{"compound": "substitutional Zn on an Al site near the amorphous Al2O3/amorphous InGaZnO4 interface", "system": "0.0 Å into the amorphous InGaZnO4 from interface 1, at a site bonded to 5 O", "method": "HSE", "remark": "one site in one model; a metastable level; this method missed its lab check; includes rebonding", "ε_vert(0→-1) − E_VBM(a-InGaZnO4) [eV]": 2.51, "E_relax after vertical transition (0 → -1) [eV]": 1.33, "ε_vert(-1→0) − E_VBM(a-InGaZnO4) [eV]": 0.18, "E_relax after vertical transition (-1 → 0) [eV]": 1.01, "configuration coordinate displacement ΔQ for the 0/-1 transition [amu^½ Å]": 6.5}
{"compound": "interstitial O near the interface of amorphous HfO2 on amorphous InGaZnO4", "system": "6.1 Å into the amorphous InGaZnO4 from interface 1, bonded to 1 In + 1 O + 1 Zn at charge 0, bonded to 3 Ga + 1 In at charge -2", "method": "HSE", "remark": "one site in one model; a metastable level; this method missed its lab check; includes rebonding", "ε_vert(-1→-2) − E_VBM(a-InGaZnO4) [eV]": 3.33, "E_relax after vertical transition (-1 → -2) [eV]": 2.27, "configuration coordinate displacement ΔQ for the -1/-2 transition [amu^½ Å]": 9.4}